Calculated properties

- Mo(N(CH3)2)4* on Mo(110) with a preadsorbed Zn coverage of 14.3 nm⁻², supercell area of 1.75 nm²: r2SCAN+rVV10//rev-vdW-DF2 (remark: the same calculation in rev-vdW-DF2 missed its lab check on clean surfaces; an adsorbed state may be short-lived; it binds differently on the clean surface) adsorption energy difference from the bare surface (positive if weaker) 3.29 eV
- a-Y2O3, reaction Y-O + HCl → Y-Cl + H-O of one molecule with one Y-O bond, for one 2.16 Å Y–O linkage taken as typical, its attacked Y having 5 bonds to O and its outgoing O bridging 4 Y at 103°, 116° and 137° to the linkage: PBE0-D3(BJ) on r2SCAN+rVV10 geometries (remark: a learned potential made the glass; the molecule falls apart with no barrier; the attacked bond doesn't fully break) theoretical product-state energy gap of the cell at the Gamma point 6.05 eV
- perovskite (BaTiO3)_8 containing 1 substitutional Pb at Ba positions, R3m symmetry, cell clamped at its zero-stress size and shape, pseudocubic a ≤ b ≤ c, single domain, T = 0 K: LDA (remark: the same calculation in r2SCAN+rVV10 missed its lab check; the cell is polar, so this may be a frozen ferroelectric's response) average static permittivity ⟨εs⟩ 111, εa(0) 111, total (electronic + ionic) dielectric constant along b 111, static dielectric constant along c 111
- 4H-silicon carbide, Mg_Si–Ti_Si, kk configuration on Si sites, total magnetic moment 2 μ_B for q = 0 and 1 μ_B for q = -1: r2SCAN (remark: the spin is unsure; such barriers missed their lab check, and real ones can be far lower) Marcus hole-capture barrier, q = -1 0.02 eV
- amorphous In-Zn mixed oxide with a molar In-to-Zn ratio of 1:2, Zn atom (bonded to 4 O; 2.63 Å from the defect) at interstitial H (charge -1; as a hydroxyl; nearest metals Zn at 2.2 Å, Zn at 2.2 Å, Zn at 2.6 Å, In at 2.7 Å and In at 2.9 Å): LAK on r2SCAN geometries (remark: such values missed their lab check; a learned potential made the glass; it may ionize in a larger cell; metals trap two of the electrons, and in HSE06 such forms are almost never as stable as charge +1) ⁶⁷Zn quadrupolar coupling constant C_Q -20.4 MHz
- amorphous SiO2 surface bearing 4.1 OH per square nanometre, etch step (*O)2Si(OH)2 + HF(g) + NH3(g) → (*O)SiF(OH)2 + *OH + NH3(g) (HF breaking the Si-O back bond, with NH3 as the proton's relay), Si site with initial Si–O bond lengths of 1.60, 1.63, 1.64 and 1.64 Å, cell area 1.45 nm²: r2SCAN+rVV10 (remark: one patch of a glass that a learned potential made; one site of one small amorphous model; the surface is metastable, as it has a lower form) ΔE_ZPE for the reaction, from isolated reactants to isolated products 0.07 eV
- zinc-blende gallium(III) phosphide (F-43m), Li_Ga, charge -1, spin 1/2, about C3v symmetry, nucleus: Ga with 4 P at 2.36 to 2.37 Å, 4.39 Å from the atom with the most spin, mean of 3 alike: r2SCAN on HSE06 geometries (remark: the isotropic part lacks core polarization; in a test radical the isotropic part was over 25% off the all-electron value) A_iso(⁶⁹Ga) -13.4 MHz, anisotropic part (A∥ − a_iso)/2 of the ⁶⁹Ga hyperfine interaction -0.45 MHz
- a-InGaZnO4 (cooling rate 3 K/ps), O atom (bonded to 1 In, 1 Ga and 1 Zn; 2.60 Å from the defect) at an O vacancy with one H 3.7 Å away (charge -1; as H on metal; the missing O was bonded to 1 In, 1 Ga and 2 Zn; the metals nearest to the vacant site are Ga at 1.2 Å, Ga at 1.7 Å, Ga at 2.8 Å, Zn at 3.0 Å and In at 3.3 Å): r2SCAN (remark: not checked against measurements; a learned potential made the glass; it may ionize in a larger cell; metals trap two of the electrons, and in HSE06 such forms are almost never as stable as charge +1; without the cell's charged background, about 0.2 eV higher per unit of positive charge; with the core hole its sign may differ) initial-state oxygen 1s core-electron binding energy minus its mean value in the film without defects -0.26 eV, initial-state O 1s core-level binding energy shift relative to the same atom in the defect-free structure 0.01 eV
- gaseous IF4, name: iodine tetrafluoride: binary-encounter-Bethe (BEB) theory on G0W0 levels//ωB97X-D3(BJ) (remark: not checked against measurements) electron-impact total ionization cross section (TICS) at 12 eV 0.0103 Å², electron-impact total ionization cross section (TICS) at 15 eV 0.174 Å², electron-impact total ionization cross section (TICS) at 20 eV 1.46 Å², electron-impact total ionization cross section (TICS) at 30 eV 4.17 Å², electron-impact total ionization cross section (TICS) at 50 eV 7.08 Å², electron-impact total ionization cross section (TICS) at 70 eV 8.28 Å²
- amorphous InGaZnO_x (In/Ga/Zn molar ratio 5/1/6), O atom (bonded to 4 In at 2.02 to 2.58 Å), defect-free, melt-quenched sample 6: LAK on r2SCAN geometries (remark: such values missed their lab check; a learned potential made the glass) C_Q (e²qQ/h) of ¹⁷O 3.21 MHz
- TiC (titanium monocarbide) (Fm-3m), single additional Ta atom, occupying a Ti site after displacing its Ti atom: r2SCAN Bader charge on Ta 2.07 e, Ta magnetic moment 0 μB, Ω_rel 24.9 Å3, d_min(Ta-C) 2.17 angstrom
- HCO* → CO* + H* on θ-CuAl2(101) (Al/Cu-terminated): harmonic transition-state theory on r2SCAN+rVV10//rev-vdW-DF2 (remark: the same calculation in rev-vdW-DF2 missed its lab check on barriers; the surface itself rearranges) log10 of the rate constant of the forward reaction in s⁻¹ at 200 °C 1.9, log10 of the rate constant of the forward reaction in s⁻¹ at 300 °C 4.2, log10 of the rate constant of the forward reaction in s⁻¹ at 400 °C 5.8
- Ru(CO)4(ads) → Ru(CO)3(ads) + CO(ads) on RuAl(100) (Al termination, Al precoverage 14.9 nm⁻²), supercell area of 1.07 nm²: r2SCAN+rVV10//rev-vdW-DF2 (remark: the same calculation in rev-vdW-DF2 missed its lab check on clean surfaces' barriers; the layer is metastable) energy barrier for the surface reaction from the adsorbed initial state 0.04 eV, transition-state level on the energy profile, with the gas-phase reactant as zero -3.79 eV
- B1 lead(II) selenide, Li_Pb: r2SCAN+rVV10 with HSE06 band edges (remark: this method missed its lab check) highest thermodynamically stable charge state 0.00 e, lowest stable charge state q -1 e
- clean Pt(111) surface, one impact of a neutral 4 eV Xe atom, impact at 45° to the surface normal on a slab at 0 K, incoming line at perpendicular distances of 1.61 and 0.84 Å from two uppermost Pt atoms, depth positive below the highest host atom and negative above: r2SCAN molecular dynamics (remark: one trajectory, not a mean) kinetic energy (KE) of the bombarding particle after 142.4 fs 2.15 eV, kinetic energy (KE) of the bombarding particle after 178.4 fs 2.48 eV, kinetic energy (KE) of the bombarding particle after 244.4 fs 2.84 eV, kinetic energy (KE) of the bombarding particle after 304.4 fs 2.84 eV, kinetic energy (KE) of the bombarding particle after 334.4 fs 2.82 eV, kinetic energy (KE) of the bombarding particle after 394.4 fs 2.78 eV
- P solute at the Σ9 (111)/(-1-15)[1-10] asymmetric tilt GB in fcc Cu, Cu substitutional site, 2.2 Å off the boundary plane, 1 solute/1.00 nm²: r2SCAN (remark: this method missed its lab check) dopant or impurity segregation energy, bulk Cu substitutional site as zero (negative if trapped) -0.34 eV
- gaseous tBuCl, name: tert-butyl chloride: binary-encounter-Bethe (BEB) theory on G0W0 levels//ωB97X-D3(BJ) (remark: not checked against measurements) electron-impact total ionization cross section (TICS) at 12 eV 0.262 Å², electron-impact total ionization cross section (TICS) at 15 eV 1.67 Å², electron-impact total ionization cross section (TICS) at 20 eV 5.15 Å², electron-impact total ionization cross section (TICS) at 30 eV 10.2 Å², electron-impact total ionization cross section (TICS) at 50 eV 14.3 Å², electron-impact total ionization cross section (TICS) at 70 eV 15.0 Å²
- Nb2N (diniobium nitride) (P-31m), carbon trapped by the niobium vacancy, C with 5 Nb and 2 N neighbors: r2SCAN (remark: rough, from a coarse k-mesh) Ω_rel -0.3 Å3
- bilayer of GaSe-type Ga2SSe (S-Ga-Ga-Se from the bottom) with its upper layer shifted 7/12 of the cell's long diagonal from AbbA AbbA stacking, sites lettered from the bottom, anions in capitals, AbbA BccB is at 1/3: r2SCAN+rVV10 (remark: not checked against measurements) total energy minus that of the AbbA BccB stacking sequence 9.09 meV per unit cell, vertical distance between the nearest atomic planes of adjacent layers 3.332 angstrom, electrostatic potential jump from the vacuum below to the vacuum above 434.8 mV
- clean Rh(111) surface, O atom (bonded to C and Ti) of intact adsorbed Ti(OMe)4, adsorbate coverage of 1.01 per nm²: RPBE ΔSCF on r2SCAN+rVV10 geometries (remark: its lab check passed, but had no case like this) EB(O 1s) (EF = 0, calibrated to one experimental line) 530.74 eV
- In2O3 (Ia-3) with Br on 4.17% of the O sites (1.9×10²¹ cm⁻³), periodic array of neutral dopants, at the undoped r2SCAN lattice, no spin-orbit coupling: LAK on r2SCAN geometries (remark: not checked against measurements) theoretical average energy of the dopant-induced band in the gap above Ev 0.10 eV, theoretical energy of the in-gap impurity band bottom with respect to the valence band edge 0.03 eV, theoretical high-energy edge of the impurity band in the forbidden gap, measured from the top of the valence band 0.14 eV, in-gap impurity band (IB) occupancy 100 %, Br site-projected character of the impurity band (IB) within the bandgap 11 %, contribution from the neighbours of Br to the impurity band in the band gap 2 %
- amorphous In-Ga mixed oxide with a molar In-to-Ga ratio of 1:2, O atom (bonded to 1 In and 2 Ga; 2.34 Å from the defect) at an O vacancy holding one H (charge -1; as H on metal; the missing O was bonded to 2 In and 1 Ga; nearest metals In at 1.6 Å, Ga at 1.8 Å, In at 2.5 Å, Ga at 3.1 Å and Ga at 3.3 Å): HSE06 on r2SCAN geometries (remark: such values missed their lab check; a learned potential made the glass; metals trap two of the electrons, and in HSE06 such forms are almost never as stable as charge +1) C_Q (e²qQ/h) of ¹⁷O 6.13 MHz
- the aqueous cleavage of the Si-O bond of Si(OH)F2-OH by HF with H3PO4, 3 further explicit waters, etchant at 1 mol/L, its parts already together, associative path: ωB97M-V/SMD//B3LYP-D4 (remark: this method missed its lab check; a structure keeps a stray imaginary mode) electronic energy of the silicon–oxygen bond cleavage transition state (TS3) referenced to the infinitely separated reactants -44.3 kJ mol⁻¹
- otherwise H-covered Ge(001)-2×1, reaction PH2* + H* → PH* + H2(g) (elimination from an adsorbed fragment; the group's H leaves with the other site's H) at the two atoms of one dimer (Ge-PH2 and Ge-H), 2.56 nm² cell: r2SCAN+rVV10 d(H–H) at the TS (bond formed) 0.77 angstrom, R(P-H) in the transition-state geometry, bond broken 2.36 angstrom, R(Ge-H) in the transition-state geometry, bond broken 2.47 angstrom, lower limit of the transition-state imaginary frequency 272 1/cm
- polar orthorhombic (Pca21) ZrO2 with Sc on 6.25% of the cation sites and V on 6.25% of the cation sites, fully relaxed, one Zr28Sc2V2O64 SQS, uniform shift-across (SA) switching path through Pbcm, O passing through the cation planes: r2SCAN (remark: not checked against measurements) ferroelectric switching barrier 125.8 meV per formula unit, total energy change on polarization reversal with the dopant configuration frozen 3.3 meV per formula unit, spontaneous polarization Ps (half the switched charge along c) 82.0 μC cm⁻²
- gaseous LaBr2, name: lanthanum dibromide: G0W0@ωB97X-D3(BJ)//ωB97X-D3(BJ) (remark: not checked against measurements) binding energy of occupied level 1 counted down from the HOMO, degenerate levels counted once 6.1 eV, binding energy of occupied level 2 counted down from the HOMO, degenerate levels counted once 10.3 eV, binding energy of occupied level 3 counted down from the HOMO, degenerate levels counted once 10.5 eV, binding energy of occupied level 4 counted down from the HOMO, degenerate levels counted once 10.8 eV, binding energy of occupied level 5 counted down from the HOMO, degenerate levels counted once 11.2 eV, binding energy of occupied level 6 counted down from the HOMO, degenerate levels counted once 22.5 eV
- sinoite (disilicon dinitride oxide), B_Si–N_O, charge +2, C1 symmetry, atom: the defect's N, with 1 N and 1 B as neighbours: r2SCAN (remark: the ground state's spin is unsure) ∠N–N–B 113 degrees
- threefold-coordinated Si with two O and one Si neighbours and an unpaired dangling bond, near the SiO2/Si(110) interface, 1.4 Å into the amorphous SiO2 from interface 1, total charge -1, reaction: Si-H → bare Si + H in a nearby bond: HISS (remark: one path at one site in one model; the bonds that change differ from those named; the same calculation in HSE06 missed its lab check) energy of the transition state relative to the neutral passivated site alone and an electron at the conduction edge of Si 3.82 eV
- pristine In0.5Ga0.5As(110), etch step HF(g) → F (on 1 Ga) + H (on 1 As) (HF splitting its H-F bond, starting over Ga and As), cell area 1.46 nm²: HSE06-D3(BJ)//r2SCAN+rVV10 (remark: not checked against measurements; the alloy is an ordered stand-in) activation energy from the adsorbed state 0.40 eV, transition-state energy relative to the separated reactants -0.11 eV, reverse activation energy 0.47 eV
- molecular N2 at an interstitial site in a-In-Ga-O (In:Ga atomic ratio 2:1), at a void-edge site hosting molecular N2 at q = 0, one N coordinated to In at 2.45 Å, the other not metal-coordinated, EF = EC, N2 gas reference: DD-PBE0 (remark: a learned potential made the glass; not checked against measurements; without dispersion; one site in one model) E_f (q = 0) 1.01 eV
- AlOs (Pm-3m), suspended (111)-oriented film, 0.78 nm in thickness,, 9 atomic planes, both outermost planes Al, [1-21] transport at 300 K: r2SCAN (remark: not checked against measurements) ballistic conductance per unit width for a Fermi level shift of -0.2 eV 8.19 G₀/nm, ballistic conductance per unit width for a Fermi level shift of -0.1 eV 6.54 G₀/nm, ballistic conductance per unit width for a Fermi level shift of +0.1 eV 7.74 G₀/nm, ballistic conductance per unit width for a Fermi level shift of +0.2 eV 7.36 G₀/nm
- the gas-phase abstraction Ni(acac)2 + NH2 → Ni(CH3C(O)CHC(CH2)O)(acac) + NH3, acac: acetylacetonate: transition-state theory with Eckart tunneling on ωB97M-V//ωB97X-D3(BJ) (remark: not checked against measurements; a ground state's spin is unsure) base-10 logarithm of the high-pressure-limit probability of reaction per collision at 100 °C -8.0, base-10 logarithm of the high-pressure-limit probability of reaction per collision at 200 °C -7.4, base-10 logarithm of the high-pressure-limit probability of reaction per collision at 300 °C -7.0, base-10 logarithm of the high-pressure-limit probability of reaction per collision at 400 °C -6.7